Crystal & Space group & Case & Theory & Remark & Result \\
\hline
α-quartz SiO2 & P3221 & Pb on Si's site, net spin 1 μB at charge -1 and 0 μB at charge -2 & DD-r²SCAN & one vibration describes it poorly; such values missed their lab check & dimensionless Huang–Rhys coupling constant S for the defect relaxing in charge state -1 from its charge -2 geometry 99; effective phonon energy ħΩ in charge state -1, along the -1/-2 configuration coordinate 19 meV; dimensionless Huang–Rhys coupling constant S for the defect relaxing in charge state -2 from its charge -1 geometry 47; effective phonon energy ħΩ in charge state -2, along the -1/-2 configuration coordinate 36 meV; luminescence band width at 0 K for capture of a hole by the defect with charge -2 0.53 eV \\
monoclinic HfO2 & P21/c & interstitial Au, net spin 1 μB at charge +2 and 0 μB at charge +1 & HISS & one charge is never the lowest (negative U); one vibration describes it poorly; such values missed their lab check & dimensionless Huang–Rhys coupling constant S for the defect relaxing in charge state +2 from its charge +1 geometry 140; effective phonon energy ħΩ in charge state +2, along the +2/+1 configuration coordinate 13 meV; dimensionless Huang–Rhys coupling constant S for the defect relaxing in charge state +1 from its charge +2 geometry 130; effective phonon energy ħΩ in charge state +1, along the +2/+1 configuration coordinate 13 meV; PL band width W(0 K) for electron capture by the +2 state 0.39 eV \\